Calculated properties

Task: estimate the LDA result for Au incorporated on the Pb sublattice (Au_Pb) in a sheet of PbFI (biaxially strained in plane by +1.5%, doped at 1 in 8) (remark: doubtful).
Answer: M_tot per cell 0.066 Bohr magnetons and maximum local spin moment 0.016 Bohr magnetons

Q: What does PBE give for a neutral Si vacancy (site 2 of 2) in HfSnSi2O8 (I-4m2) (36-atom cell)?
A: The M_tot per cell is 4 Bohr magnetons and the maximum local spin moment is 0.661 Bohr magnetons.

Task: estimate the PBEsol result for Al incorporated on the Si sublattice (Al_Si) in orthorhombic magnesium silicon nitride (25% Al doping) (remark: doubtful: the moment doesn't fit the electron count, so bands are partly filled on this k-mesh).
Answer: M_tot per cell 0.825 Bohr magnetons and maximum local spin moment 0.095 Bohr magnetons

Task: estimate the LDA result for Nb incorporated on the Zr sublattice (Nb_Zr) in baddeleyite (zirconia) (12.5% Nb doping).
Answer: M_tot per cell 0.999 Bohr magnetons and maximum local spin moment 0.573 Bohr magnetons

Q: What does PBE give for a neutral Si vacancy (6-fold site) in Ge3Si3N8 (R-3m) (28-atom cell) (remark: doubtful)?
A: The M_tot per cell is 3.956 Bohr magnetons and the maximum local spin moment is 0.370 Bohr magnetons.

Q: What does PBE give for the neutral Na vacancy (V_Na) in rhombohedral TlNaO2 (R-3m) (28-atom supercell)?
A: The M_tot per cell is 0.999 Bohr magnetons and the maximum local spin moment is 0.078 Bohr magnetons.

Task: estimate the PBE+D3(BJ) result for the neutral Ge vacancy (V_Ge) in cubic germanium nitride (Ge3N4) (I-43d) (28-atom supercell).
Answer: M_tot per cell 4.001 Bohr magnetons and maximum local spin moment 0.483 Bohr magnetons

Task: estimate the PBEsol result for Pb substituting for Bi in K3BiO3 (P213) (1 in 4).
Answer: M_tot per cell 1 Bohr magnetons and maximum local spin moment 0.186 Bohr magnetons

Task: estimate the PBE result for Se incorporated on the Cl sublattice (Se_Cl) (site 6 of 6) in monoclinic Ir2Cl3Br3 (Pm) (sublattice concentration 1/12).
Answer: M_tot per cell 1 Bohr magnetons and maximum local spin moment 0.248 Bohr magnetons

Task: estimate the PBEsol result for the neutral Ba vacancy (V_Ba) in rhombohedral barium titanate (35-atom supercell).
Answer: M_tot per cell 1.967 Bohr magnetons and maximum local spin moment 0.152 Bohr magnetons

Q: What does HSE06 give for the neutral Ge vacancy (V_Ge) in monoclinic GeSi2 (C2/m) (36-atom supercell)?
A: The M_tot per cell is 2 Bohr magnetons and the maximum local spin moment is 0.214 Bohr magnetons.

Q: What does r2SCAN+D3(BJ)-ATM give for S incorporated on the Br sublattice (S_Br) in rhombohedral K4Cl3Br (R-3m) (sublattice concentration 1/4)?
A: The M_tot per cell is 1 Bohr magnetons and the maximum local spin moment is 0.784 Bohr magnetons.

Task: estimate the rSCAN result for Bi substituting for Sn in Sn2GeSiO8 (C2/m) (1 in 6) (remark: doubtful).
Answer: M_tot per cell 0.926 Bohr magnetons

Q: What does PBE give for As incorporated on the S sublattice (As_S) in cubic calcium sulfide (CaS) (F-43m) (sublattice concentration 1/16)?
A: The M_tot per cell is 0.995 Bohr magnetons and the maximum local spin moment is 0.325 Bohr magnetons.

Q: What does HSEsol give for Fe substituting for Ru in Ru2Cl3Br3 (Amm2) (1 in 8)?
A: The M_tot per cell is 4 Bohr magnetons and the maximum local spin moment is 4.008 Bohr magnetons.

Q: What does r²SCAN give for B incorporated on the C sublattice (B_C) (site 1 of 7) in 21R-silicon carbide (R3m) (14.3% B doping) (remark: doubtful)?
A: The M_tot per cell is 0.180 Bohr magnetons and the maximum local spin moment is 0.076 Bohr magnetons.